{"formula": "InGaZnO4 in a low-density amorphous state at 5.53 g/cm³", "case": "O atom (neighbours Ga at 1.82 Å (which has 4 O), Zn at 1.94 Å (4 O), In at 2.13 Å (4 O); 2.93 Å from the defect) at an O vacancy holding one H (charge -1; as H on metal; the missing O was bonded to 1 In and 2 Ga; nearest metals Ga at 1.6 Å, In at 2.1 Å, Ga at 2.5 Å, Zn at 3.4 Å and In at 3.5 Å)", "xc": "HSE06 on r²SCAN geometries", "remark": "such values missed their lab check; a learned potential made the glass; metals trap two of the electrons, and in HSE06 such forms are almost never as stable as charge +1; includes a lasting rearrangement of the glass", "oxygen-17 quadrupolar coupling C_Q [MHz]": 6.10, "quadrupole asymmetry parameter η": 0.41}
{"formula": "amorphous In-Ga-Zn-O (In:Ga:Zn = 4:1:1)", "case": "O atom (bonded to 1 In, 2 Ga and 1 Zn; 3.39 Å from the defect) at an O vacancy holding one H (charge -1; as H on metal; the missing O was bonded to 3 In and 1 Zn; nearest metals Ga at 1.7 Å, In at 1.7 Å, In at 2.5 Å, In at 2.9 Å and Zn at 3.2 Å)", "xc": "HSE06 on r²SCAN geometries", "remark": "such values missed their lab check; a learned potential made the glass; metals trap two of the electrons, and in HSE06 such forms are almost never as stable as charge +1", "oxygen-17 quadrupolar coupling C_Q [MHz]": 1.55}
{"formula": "amorphous In-Ga-Zn oxide (In:Ga:Zn = 1:2:1)", "case": "O atom (bonded to 2 In and 2 Zn at 1.99 to 2.23 Å), defect-free, quenched sample 3", "xc": "HSE06 on r²SCAN geometries", "remark": "such values missed their lab check; a learned potential made the glass", "oxygen-17 quadrupolar coupling C_Q [MHz]": -2.55}
{"formula": "amorphous form of Ga2O3", "case": "O atom (bonded to 3 Ga at 1.80 to 2.03 Å), quenched, defect-free, sample ID 1", "xc": "HSE06 on r²SCAN geometries", "remark": "such values missed their lab check; a learned potential made the glass; the sign means little, as η is near 1", "oxygen-17 quadrupolar coupling C_Q [MHz]": -3.19}